Computed values

compound, symmetry, case, method, remark, result
Ca3Ni4Cu4, No. 121, -, BLYP, -, density of states within about 0.4 eV of the Fermi energy 0.634 states/eV per atom
Au3Ag2, No. 139, "(110) surface plane, 8.1 Å film", DFT-HSE06, doubtful: it includes the strain energy of another functional's geometry, surface energy 0.94 J m⁻²
RuH, No. 225, "Mn-for-Ru substitution, 1 in 16", PBEsol+DMFT, -, largest local d moment surviving at long times in the paramagnet 2.671 μ_B; maximum equal-time d-shell moment 3.128 μ_B
ZnGaNO, No. 26, "(010) surface plane, 5.6 Å film", HSE12s, -, computed energy band gap 2.93 eV
TaMoO4, No. 109, "(100) surface plane, 3.4 Å film", PET-OMat-S (machine-learned potential), -, surface energy 1.26 J m⁻²
IrCo3, P-6m2, "(11-20) surface, 5.2 Å film", DFT-PBEsol, -, surface energy 2.91 J m⁻²
HfAu2Zn, -, "(110) surface slab, about 9 Å thick, with Zr for the outermost Hf", DFT-HSE06, -, density of states within about 0.2 eV of the Fermi energy 0.434 states/eV per atom
Mg3La3Au2In, No. 189, "(10-10) surface plane, 6.5 Å film", DFT-HSE06, -, density of states within about 0.2 eV of the Fermi energy 0.868 states/eV per atom